Simulation summary

| Crystal | System | Theory | Remark | ¹⁷O quadrupole coupling constant (C_Q) [MHz] | Electric field gradient asymmetry parameter |
|---|---|---|---|---|---|
| amorphous InGaZnO4 of low density (5.24 g/cm³) | O atom (bonded to 1 In, 2 Ga and 1 Zn; 3.30 Å from the defect) at an O vacancy (charge +2; the missing O was bonded to 2 In and 2 Zn; nearest metals In at 2.4 Å, Zn at 2.4 Å, Zn at 2.5 Å, In at 2.7 Å and Ga at 3.4 Å) | r²SCAN | such values missed their lab check; a learned potential made the glass | 3.00 | 0.28 |